Calculated properties

crystal; space group; method; computed band gap [eV]
NiNbSi; P6̄2m, no. 189; WC; 0.00
InBNP; R3m, no. 160; r²SCAN; 0.29